Simulation summary

Within DFT-PBEsol, a neutral Hf-site vacancy in hafnium silver sulfide HfAg3S4 (#215) (supercell size: 32 atoms, reference: pure elements) is found to have a formation enthalpy of 7.34 eV.

Within DFT-PBEsol, the vanadium tungsten oxide VW3O8 (#71) is found to have a net magnetization of 0.06 μB per atom.

Within PBEsol+DMFT, Fe4Pt3Pd intermetallic (#123) is found to have a largest long-lived d-shell local moment in the paramagnetic state of 2.578 μ_B and a maximum instantaneous local moment of a d shell of 2.803 μ_B.

AgNCO (#11) was studied in GW (G0W0@r²SCAN), where its calculated largest Eg near the Fermi energy equals 5.041 eV and its calculated E_LUMO − E_HOMO equals 5.041 eV.

An ultrathin sheet of SrS2O6 (#146) (4-layer stack) was studied in N12-SX, where its EA equals 1.62 eV.

Within DFT (LDA), Bi2S2Se (R-3m) is found to have a volume of 25.3 A^3/atom.

Within DFT-PBEsol, the (10-10) facet of nickel tungsten phosphide NiWP2 (#194) (slab thickness = 11.5 Å) is found to have an E_surf of 1.97 J/m2.

The (001) facet of bismuth indium oxide BiInO3 (#62) (slab thickness = 8.4 Å) was studied in DFT-PBEsol, where its EA equals 3.02 eV.

The (110) facet of SrMgLaIn intermetallic (#216) (slab thickness = 14.0 Å) was studied in DFT-HSE06, where its D(E) averaged from about 0.2 eV below to about 0.2 eV above EF equals 0.500 states/eV per atom.

Within rVV10, Cl substituting for S (site 1 of 3) in HfSn3S4Se4 (P1) (1 in 12) is found to have an energy of substitution of -1.10 eV.

Within PET-OMAD-S (machine-learned potential), the tantalum titanium silicide TaTi2Si3 (#10) is found to have a volume of 14.7 A^3/atom.

As substituting for S in RbEuS2 (R-3m) (1 in 14) was studied in DFT-HSE06 (remark: doubtful: the run may have ended in a false, metastable or unconverged electronic or spin state), where its D(E) averaged from about 0.4 eV below to about 0.4 eV above EF equals 0.172 states/eV per atom and its spin polarization around the Fermi energy equals 99.60 %.

CuAuInAlTe4 (I-4) was studied in DFT-r2SCAN, where its E_form equals -0.35 eV per atom.

Within DFT-r2SCAN, the barium strontium tantalum nitride Ba3Sr3Ta2N6 (#6) is found to have a volume of 22.3 A^3/atom.

Within DD-PBE0, ilmenite-type LiNbO3 (#148) is found to have a calculated largest Eg near the Fermi energy of 6.331 eV and a calculated E_LUMO − E_HOMO of 6.331 eV. In experiments on LiNbO3 (R3c), the optical gap is 3.8 eV (single crystal, approximate, absorption edge at 330 nm).

Sb substituting for Sn (next to 3 S and 3 Se) in NbSn4S8Se2 (P-3m1) (1 in 16) was studied in rVV10, where its energy of substitution equals 0.80 eV.

Rb2KOCl (Cmcm) was studied in HSE03, where its calculated band gap Eg equals 2.12 eV.

The (100) surface of RaMnSbF (P4/nmm) (6.7 Å film) was studied in DFT-HSE06 (remark: not the ground state; doubtful), where its work function φ equals 2.71 eV.

A neutral vanadium-on-Ir antisite (next to 10 Ir and 2 V) in VIr7 intermetallic (#225) (supercell of 32 atoms, under iridium-rich conditions) was studied in r²SCAN+D3(BJ), where its formation enthalpy equals 1.15 eV.

Within DFT-PBEsol, the (100) facet of cadmium vanadium oxide CdVO3 (#62) (slab thickness = 14.3 Å) is found to have a work function φ of 3.55 eV.

Within optPBE-vdW, the (11-20) facet of ZrNiCuAl intermetallic (#187) (slab thickness = 4.1 Å) is found to have a work function φ of 4.43 eV.

a (110)-oriented double perovskite Ba2CaTeO6 surface (slab thickness = 5.9 Å) was studied in DFT-PBEsol, where its calculated band gap Eg equals 2.37 eV.

The (11-20) surface of TiNb3C3 (R3m) (7.7 Å film) was studied in MACE-MPA-0 (machine-learned potential), where its E_surf equals 2.70 J/m2.

Al3GaTeSeS2 (#6) was studied in DFT-r2SCAN, where its polycrystalline shear wave velocity equals 2.293 km/s and its Debye temperature from elastic constants equals 256.9 K.

Within DFT-PBEsol, LiVSe2 (R3m) (remark: without LO-TO splitting) is found to have a highest Γ-point phonon frequency of 362 cm-1.

the strontium tin fluoride SrSnF6 (#71) was studied in DFT-HSE06, where its cell parameter a equals 6.209 Å, its b lattice parameter equals 6.205 Å, its c-axis lattice parameter equals 8.779 Å, its calculated density equals 3.145 g cm⁻³, its average nearest-neighbor distance equals 2.028 Å and its average bond length from Sn to its 6 closest atoms equals 1.973 Å.

Within SevenNet-0 (machine-learned potential), N substituting for O in niobium oxide Nb6O (#12) (site fraction 1/4) is found to have an energy of substitution of 0.20 eV.

CaLu2O4 (Cmcm) was studied in DFT-HSE06, where its calculated largest Eg near the Fermi energy equals 4.756 eV and its calculated E_LUMO − E_HOMO equals 4.756 eV.

Pt substituting for Pd (15-fold site) in V3Pd4 intermetallic (#65) (site fraction 1/16) was studied in DFT-r2SCAN, where its cell parameter a equals 4.806 Å, its b lattice parameter equals 8.324 Å, its c-axis lattice parameter equals 4.926 Å, its mean distance between the dopant and its 15 nearest neighbours equals 2.893 Å and its relative variation of the volume per atom equals 0.002 %.

The (110) facet of tungsten aluminum oxide WAlO4 (#12) (slab thickness = 4.8 Å) was studied in DFT-r2SCAN, where its IP equals 5.14 eV.

Sn substituting for Sb (site 3 of 3) in Ga2AlAsSb2 (#3) (site fraction 1/8) was studied in DFT-PBEsol (remark: doubtful), where its total spin magnetic moment of the cell equals 0.196 μ_B and its max. atomic spin moment ms equals 0.031 μ_B.

Within DFT-PBEsol, the titanium tungsten molybdenum carbide Ti2WMoC4 (#12) is found to have a D(E) averaged from about 0.2 eV below to about 0.2 eV above EF of 0.326 states/eV per atom.